Computed values

3C-SiC (F-43m), Cd on C's site, in the growth that favours it most, with chemical potentials relative to the elements of 0 eV for Cd and -0.59 eV for C
functional: r2SCAN with HSE06 band edges
remark: not converged with the cell's size; an unsure finite-size correction; not checked against measurements
defect formation energy at the valence band maximum (q = +4): 3.98 eV
defect formation energy at the valence band maximum (q = +3): 4.62 eV
midgap formation energy: 7.96 eV